DFT results

| crystal | case | method | remark | result |
|---|---|---|---|---|
| NiF_ads → Ni_ads + F_ads on NiSi2(111), Si-terminated | - | r2SCAN+rVV10//rev-vdW-DF2 | this method puts whole depositions too far uphill | ΔE of reaction with adsorbates at infinite separation -1.78 eV |
| clean (110) facet of Mo | reaction MoCl5 → MoCl4* + Cl* at a full inhibitor layer of tris(dimethylamino)(methyl)silane (bound by SiMe(NMe2)3 → SiC5H15N2* + C2H6N*; 1.3 per nm²), 1.54 nm² periodic slab model | r2SCAN+rVV10 | not checked against measurements; the inhibitors move aside, over an unknown barrier | reaction energy from the separated reactants to the adsorbed products -3.05 eV |
| clean (0001) facet of Co | reaction MoO2Cl2 → MoO2Cl* + Cl* at a full inhibitor layer of (dimethylamino)trimethylsilane (bound by SiMe3(NMe2) → SiC5H14N* + ½ H2; 2.0 per nm²), 1.47 nm² periodic slab model | r2SCAN+rVV10 | not checked against measurements | reaction energy from the separated reactants to the adsorbed products -3.03 eV |
| reaction Ir(cyclo[CCH2CH2CHCHCH2CH2CH])(EtCp)* → Ir(EtCp)* + cyclo[CCH2CH2CHCHCH2CH2CH]* on Ir(211) | - | RPBE//rev-vdW-DF2 | this method puts whole depositions too far uphill | ΔE of reaction with adsorbates at infinite separation -0.86 eV |